We ran r²SCAN+rVV10//rev-vdW-DF2 on the reaction Ru(CH3C(CH2)CHC(CH2)CH2)(EtCp)* → Ru(EtCp)* + CH3C(CH2)CHC(CH2)CH2* on Ru(10-15) (remark: the same calculation in rev-vdW-DF2 missed its lab check) and found that its activation barrier relative to the adsorbed reactant is 0.15 eV.